isolated slab with 6 metal-atom layers built from bulk P21/c ZrO2 in the (-101) orientation, bare
functional: one-shot HSE06 on r2SCAN+rVV10 orbitals and geometries
remark: not checked against measurements; the k-mesh can miss a band edge
ionisation energy (mean of both faces): 7.51 eV
electron affinity (mean of both faces): 1.90 eV
calculated band gap (counting any surface states): 5.61 eV

a free-standing (-101) film of 8 cation layers cut from monoclinic (P21/c) Hf0.5Zr0.5O2, Hf and Zr in alternate planes, with 2 × (O replaced by 2 F) on each face per 35 Å² cell
functional: r2SCAN+rVV10
remark: the same calculation in HSE06 missed its lab check; the k-mesh can miss a band edge
ionisation energy (from the bulk band edge, mean of both faces): 9.21 eV

isolated slab with 3 metal-atom layers built from bulk P21/c HfO2 in the (001) orientation, bare
functional: HSE06 on r2SCAN+rVV10 geometries
remark: not checked against measurements; it may have no barrier to the lower form; only metastable; the k-mesh can miss a band edge
ionisation energy (face with the higher vacuum level): 8.10 eV
ionisation energy (face with the lower vacuum level): 7.87 eV
electron affinity (face with the higher vacuum level): 3.02 eV
electron affinity (face with the lower vacuum level): 2.79 eV
calculated band gap (counting any surface states): 5.09 eV